{"compound": "hexagonal PdTe (10-10)/tetragonal AlInAs2 (112) [zincblende (110)]", "method": "r2SCAN+rVV10 with HSE06 band edges", "remark": "this method failed a lab check: a barrier's change between two metals on one substrate", "electron barrier height [eV]": 0.89, "hole barrier height [eV]": 0.51}
{"compound": "Ta0.6Zr0.4O2.3/4H-SiC heterojunction", "method": "dielectric-dependent PBE0", "remark": "a learned potential made the glass", "computed E_g (insulator) [eV]": 5.486}
{"compound": "amorphous Lu0.6La0.4O1.5 on 4H-SiC", "method": "dielectric-dependent PBE0", "remark": "a learned potential made the glass", "computed E_g (insulator) [eV]": 5.307}
{"compound": "interface of β-Ga2O3 with β-Al1.25In0.25Ga0.5O3 on β-Ga2O3(001)", "method": "a dielectric-dependent hybrid + spin-orbit coupling", "conduction band offset ΔE_c (positive if lower in β-Ga2O3) [eV]": 0.651, "computed energy gap of β-Ga2O3 [eV]": 5.041, "computed energy gap of β-Al1.25In0.25Ga0.5O3 [eV]": 5.923}
{"compound": "Pnma TiB(101) on P42/n Ag4SiO4(101)", "method": "r2SCAN+rVV10 with HSE06 band edges", "remark": "this method failed a lab check: a barrier's change between two metals on one substrate", "electron barrier height [eV]": 0.36, "hole barrier height [eV]": 1.44}
{"compound": "film of orthorhombic CaSc2O4 (001) on cubic AgSbF6 (100)", "method": "r2SCAN+rVV10", "work of separation (WoS) [J/m²]": 0.85, "closest atomic contact across the interface [Å]": 2.09, "interfacial dipole shift [eV]": 0.55}
{"compound": "P-4m2 Ga2AsP(100) [zincblende (110)] on I-42d ZnSnP2(110)", "method": "r2SCAN+rVV10 with HSE06 band edges", "remark": "not checked against measurements", "valence band offset ΔE_v (positive if lower in ZnSnP2) [eV]": 0.18, "conduction band offset ΔE_c (positive if lower in ZnSnP2) [eV]": 0.22}
{"compound": "interface of InP with In0.4375Ga0.5625As0.8125P0.1875 on InP(001)", "method": "HSE06 + spin-orbit coupling", "conduction band offset ΔE_c (positive if lower in InP) [eV]": -0.205, "valence band offset ΔE_v (positive if lower in In0.4375Ga0.5625As0.8125P0.1875) [eV]": -0.424, "computed energy gap of InP [eV]": 1.384, "computed energy gap of In0.4375Ga0.5625As0.8125P0.1875 [eV]": 0.755}